DFT results

Calculations on the reaction Hf-O + HF → Hf-F + H-O of one molecule with one Hf-O bond in a-HfO2 (for a single typical 2.17 Å bond, target Hf 7-fold coordinated by O, leaving O 4-fold by Hf at 101°, 106° and 130° to the bond) with r2SCAN+rVV10 (remark: this method missed its lab check on reaction energies; a learned potential made the glass; other bonds change too; the search is unsure in glasses with a metal; the molecule splits at another bond first; the attacked bond doesn't fully break) yield a reaction energy relative to the gas-phase molecule and the pristine glass (negative = exothermic) of -0.06 eV.
Calculations on MoOI4 on the Si-terminated (110) surface of Mo3Si with rev-vdW-DF2 yield a closest Mo(ads)–Si(surf) contact of 2.56 Å, a shortest bond from adsorbate Mo to surface Mo of 2.56 Å, a closest I(ads)–Mo(surf) contact of 2.80 Å, a closest I(ads)–Si(surf) contact of 2.59 Å, a closest O(ads)–Si(surf) contact of 1.70 Å and a closest O(ads)–Mo(surf) contact of 2.13 Å.
Calculations on As-site Cl (ClAs) in gallium arsenide GaAs (charge q = 0, with off-site relaxation of Cl, n_def = 1×10²⁰ cm⁻³) with PBEsol (partly with r2SCAN force constants) + T-matrix and Boltzmann transport (remark: the same calculation in r2SCAN missed its lab check; rough, as an atom is too loosely held to be harmonic) yield a drop in κ_lat at T = 300 K of 67 % and a 300 K thermal resistivity rise due to defects of 56 m K/kW.
Calculations on the surface step CH2CHC(O)CHCCHC* + O* → CHCHC(O)CHCCHC* + OH* on the (0001) face of ruthenium with optB88-vdW//rev-vdW-DF2 (remark: not checked against measurements) yield a ΔE_rxn (species adsorbed separately) of 0.54 eV.
With rev-vdW-DF2//r2SCAN+rVV10, we obtain for the etch step (*O)3Si(OH) + H2O(g) + NH3(g) → (*O)2Si(OH)2 + *OH + NH3(g) (H2O breaking the Si-O back bond, with NH3 as the proton's relay) on amorphous SiO2 with a surface OH density of 4.1 nm⁻² (Si site with initial Si-O bond lengths of 1.59, 1.62, 1.64 and 1.65 Å, cleavage of the 1.62 Å bond, 1.45 nm² surface cell) (remark: r2SCAN+rVV10 missed its lab check on barriers; a better way to the gas may need less; one patch of a glass that a learned potential made; one site of one small amorphous model; the saddle covers only part of the step; the surface is metastable, as it has a lower form) an overall activation barrier including desorption (largest uphill energy difference from any state to a later one) of 1.75 eV.
Calculations on an isolated pair of neutral Li and Cd atoms (lowest electronic state found, relative to the separate atoms) with scalar-relativistic LDA (remark: not checked against measurements) yield an interaction energy ΔE_int at 1.4 Å of 6.927 eV, an interaction energy ΔE_int at 1.5 Å of 4.950 eV, an interaction energy ΔE_int at 1.6 Å of 3.551 eV, an interaction energy ΔE_int at 1.8 Å of 1.832 eV, an interaction energy ΔE_int at 2 Å of 0.758 eV and an interaction energy ΔE_int at 2.2 Å of 0.158 eV.
With B3LYP-D4/C-PCM, we obtain for H2PO4⁻-promoted Si–O bond hydrolysis of the SiO2 cluster model Si(OH)3-OSiH3 in water (3 additional explicit H₂O, etchant at 1 mol L⁻¹, associative reaction path) (remark: this method missed its lab check) a free-energy increase ΔG at 25 °C between the two states identified by ωB97M-V as setting the barrier of 57.7 kJ mol⁻¹.
Calculations on near-interface oxygen vacancy in a-Al2O3/a-InGa3Zn2O8 (2.3 Å into the amorphous InGa3Zn2O8 from interface 2, total charge +2, reaction: H in the O vacancy + H on a nearby anion → the vacancy + H2) with r2SCAN (remark: one path at one site in one model; the H2 is bound to the site; the end is hardly a minimum; more than one step, with one saddle converged; not checked against measurements) yield an E_TS − E_FS of 0.00 eV.
Calculations on the reaction C-H* + MoO2Cl2 → C-MoO2Cl* + HCl (ligand exchange on a hydrogen-ended surface) on diamond(111), with one H on each top C atom (A = 0.88 nm² per surface cell) with transition-state theory on HSE06-D3(BJ)//r2SCAN+rVV10 with a ωB97M-V cluster correction (remark: not checked against measurements) yield a log10(rate/s⁻¹) per free site from the gas at 1 Torr, 100 °C of -44.1, a log10(rate/s⁻¹) per free site from the gas at 1 Torr, 200 °C of -34.4, a log10(rate/s⁻¹) per free site from the gas at 1 Torr, 300 °C of -28.1 and a log10(rate/s⁻¹) per free site from the gas at 1 Torr, 400 °C of -23.6.
With r2SCAN+rVV10, we obtain for 1,2,4-triazole adsorbed on bare Cu(111) (1.14 intact molecules per nm²) a net atoms-in-molecules (Bader) charge on the adsorbate of 0.05 e and a ΔΦ of -0.66 eV.
With ωB97X-D3(BJ), we obtain for gaseous RuMe2⁻ (quartet, anion of: dimethylruthenium) (remark: a ground state's spin is unsure) a net Hirshfeld charge on the Ru atom of -0.03 e, a stockholder (Hirshfeld) charge on each methyl ligand of -0.48 e, a Hirshfeld spin density on Ru of 2.85 and a Hirshfeld spin population per CH3 ligand of 0.07.
With rev-vdW-DF2, we obtain for interstitial boron just below the aluminum-terminated (110) surface of Al3Ta (B in its lowest-energy position at depths up to 2.15 Å, 1.4 atoms nm⁻²) a greatest distance moved by a host atom of 0.41 Å and an E_strain(host) of 0.69 eV.
With TASK on r2SCAN geometries, we obtain for monoclinic β-Ga2O3 (C2/m) with 8.33% of the Ga atoms replaced by Ge (3.2×10²¹ cm⁻³) (periodically repeated neutral dopants, site with 4 O neighbors and point symmetry m, r2SCAN lattice constants of the pristine host, no SOC) (remark: not checked against measurements; another form is close in energy, and other methods may prefer it) a doping-induced shift of the lowest level of the split conduction band edge of -0.493 eV, an unfolding weight of the lowest-energy CBM sublevel of 91 %, an energy of the second-lowest split conduction-band-edge level in the doped crystal relative to the undoped edge of 1.879 eV and a Bloch spectral weight of the next-to-lowest level of the split CB edge of 8 %.
With LAK on r2SCAN geometries, we obtain for 3C-SiC (F-43m) with N on 0.926% of the Si sites (4.5×10²⁰ cm⁻³) (periodic array of neutral dopants, at the undoped r2SCAN lattice, site symmetry 3m, no spin-orbit coupling) (remark: not checked against measurements; other states lie between the host-like edges) a calculated bandgap shift upon doping, measured between the host-like band edges of 0.028 eV.
With PBEsol, we obtain for a symmetric Σ5 [001] tilt grain boundary on the (310) plane of CsCl-type RuAl containing Cl in place of Al (solute coverage 1.18 atoms/nm²) (remark: not checked against measurements) a minimum E_seg with respect to an equivalent bulk RuAl site (negative if bound) of -1.82 eV.
Calculations on WO2Cl2(g) + 2 SiCl4(g) + 7 H2(g) → WSi2(s) + 10 HCl(g) + 2 H2O(g) with RPBE//rev-vdW-DF2 (remark: this method missed its lab check, putting depositions too far uphill) yield a reaction energy without zero-point or thermal corrections of 5.57 eV, a free energy change of the reaction at 200 °C, 1 bar of each gas of 4.25 eV, a free energy change of the reaction at 300 °C, 1 bar of each gas of 3.89 eV and a free energy change of the reaction at 400 °C, 1 bar of each gas of 3.54 eV.